DFT results

When Se on O's site in InGaZnO4 (space group P2/m) (with its cations ordered, on the O site with 1 Ga + 3 In neighbours at a mean 2.15 Å, net spin 0 μB at charge +4 and 1 μB at charge +3) is calculated with HISS (remark: it has rearranged away from the named sites; one charge is never the lowest (negative U); an unsure charge correction; from an extrapolated curve; such barriers missed their lab check, and real ones can be far lower), the classical activation energy for electron capture at charge +4, from the CC diagram is 0.00 eV, the Marcus electron-capture barrier, q = +4 is 0.01 eV and the Marcus activation energy for hole capture by the defect in charge state +3 is 0.01 eV. When the removal of one surface atom as Cu(g) on clean Cu(110) surface after uptake of 11.2 I atoms/nm² (lateral cell area of 0.72 nm²) is calculated with RPBE//r2SCAN+rVV10 (remark: not checked against measurements; a rebuilt layer, which a real surface needn't reach; an upper bound; r2SCAN+rVV10's magnetism here may be an artefact), the minimum removal energy over the sites sampled, any ligands coming from the surface is 3.49 eV. We ran HSE06 on r2SCAN geometries on an O atom (bonded to 2 In and 1 Ga; 2.76 Å from the defect) at an O vacancy holding one H (charge +1; as H on metal; the missing O was bonded to 3 In and 1 Zn; nearest metals In at 2.1 Å, In at 2.2 Å, Zn at 2.4 Å, In at 2.8 Å and In at 3.4 Å) in amorphous In-Ga-Zn oxide (In:Ga:Zn = 10:1:1) (remark: such values missed their lab check; a learned potential made the glass) and found that its nuclear quadrupole coupling constant C_Q of ¹⁷O is 4.51 MHz. We ran PBEsol on Pd13Tl9 (space group P-3m1) (r2SCAN structure) and found that its ⟨v_F⟩ is 5.09 ×10⁵ m/s. When vacancy-trapped sulfur in Mo (space group Im-3m) (exposed to H2S and H2 at 1 bar each, equilibrium vacancy population, compound formation suppressed) is calculated with RPBE on rescaled r2SCAN geometries (remark: not checked against measurements), the common logarithm of the equilibrium S-to-host atom ratio in solid solution at 100 °C is -23.0, the common logarithm of the equilibrium S-to-host atom ratio in solid solution at 400 °C is -13.1 and the common logarithm of the equilibrium S-to-host atom ratio in solid solution at 800 °C is -8.4. We ran r2SCAN+rVV10 on a 4-atom Rh cluster on α-cristobalite SiO2(101) with 2.4 OSiMe3 and 2.4 OH per nm² (unreacted with the surface) (remark: this method missed its lab check; may include a change of the surface itself; an atom lies within the surface; rests on an intact structure that is metastable against reacting with the surface; the flat form isn't level) and found that its energy of the heaped or upright form less the flat-lying form is -0.53 eV. We ran PBEsol on the band of the umbrella of CH3 bonded to C (one mode per cell) at the reacting site after the step OH* + EtSH → SEt* + H2O on hydroxylated monoclinic HfO2(-111), with 2.3 terminal OH and 2.3 bridging OH per nm² (1.3 nm² cell) (remark: not checked against measurements; the product may have lower forms; rough, from few k-points) and found that its infrared intensity per cell, sum of the two in-plane polarizations is 4.6 km/mol. When BuPO3H2 adsorbed on TiN(111), with a full layer of O in the places of the next N (molecularly adsorbed at 0.68 per nm²) is calculated with r2SCAN+rVV10 (remark: not checked against measurements; an idealized termination; at best metastable, as a reacted form is lower in r2SCAN+rVV10; a bond of the surface opens), the adsorption energy E_ads (negative = exothermic) is -2.05 eV. When HfCl4 on wurtzite ZnO(0001) hydroxylated with 5.6 bridging OH per square nanometre (molecularly adsorbed at 0.92 per nm²) is calculated with RPA@PBEsol//r2SCAN+rVV10 (remark: not checked against measurements; the slab has an unscreened polarization field; a bond of the surface opens), the adsorption energy E_ads (negative = exothermic) is -3.55 eV. When an In atom (bonded to 7 O; 3.31 Å from the defect) at interstitial H (charge -1; as H on metal; nearest metals Ga at 1.7 Å, In at 2.0 Å, Ga at 2.7 Å, In at 3.3 Å and In at 3.3 Å) in amorphous In-Ga oxide (In:Ga = 1:1) is calculated with LAK on r2SCAN geometries (remark: such values missed their lab check, which had only other elements; a learned potential made the glass; usually not the lowest form at this charge), the nuclear quadrupole interaction constant C_Q(¹¹⁵In) is -160 MHz. We ran r²SCAN on Mg-doped polar orthorhombic HfO2 (Pca2₁) with Mg on 3.12% of cation sites and charge-compensating vacancies on 1.56% of O sites (biaxially strained (-2%) (111) film, one Hf31MgO63 special quasi-random supercell, monodomain state, direction 1 the long axis and direction 3 the polar axis, with P measured from fluorite) (remark: not checked against measurements) and found that its e33 is -1.42 C m⁻², its e31 is -1.28 C m⁻², its e32 is -1.43 C m⁻², its e15 is -0.20 C m⁻² and its e24 is 0.66 C m⁻². We ran PBEsol ΔSCF on HSE06 geometries on a Hf atom (bonded to 5 O at 1.94 to 2.24 Å and 1 Si at 2.86 Å; 2.0 Å from the defect's centre; 1.2 Å into the amorphous HfO2 from the interface) at an O vacancy (charge 0; 0.3 Å into the amorphous HfO2 from the interface) in a stack of all-amorphous HfO2-on-SiO2 stack (remark: atoms' shifts narrowly missed their lab check; one small model of the interface; the frozen core made Hf's shifts 21% too large in test molecules) and found that its Hf 4f core-level shift (CLS) referenced to the same atom in the defect-free cell is -0.10 eV, its Hf 4f binding-energy shift excluding final-state screening, vs. the same atom with no defect is 0.07 eV and its Hf 4f chemical shift due to final-state effects, relative to the same atom in the defect-free system is -0.17 eV.